Calculated properties

formula & functional & distance to the nearest Cu atom at the step's foot [Å] & net Bader charge at the bottom of the step [e] & magnitude of the Hirshfeld-partitioned spin moment at the step foot [Bohr magnetons] \\
\hline
a single Cr adatom at a B step (with a triangular microfacet) of Cu(111) & r²SCAN+rVV10 & 2.57 & 0.58 & 4.39 \\